Co<sub>7</sub>Au<sub>2</sub> (space group P-31m) was studied in SevenNet-l3i5 (machine-learned potential), where its elastic constant C44 equals 59.83 GPa, its Poisson's ratio (Hill average) equals 0.342, its longitudinal speed of sound in a polycrystal equals 4.234 km/s, its transverse speed of sound in a polycrystal equals 2.076 km/s and its elastic Debye temperature equals 295.5 K. Within sX-LDA, Na<sub>3</sub>VTe<sub>4</sub> (space group R3m) (at a pressure of 4.5 GPa) is found to have a calculated smallest direct gap of 0.551 eV. Pb2MgZnS4 (space group Pmm2) was studied in HSE06 hybrid DFT, where its calculated smallest direct gap equals 1.917 eV. YSc<sub>2</sub>In<sub>3</sub>N<sub>6</sub> (space group Cm) was studied in DFT-LDA, where its electron effective mass equals 0.15 m_e.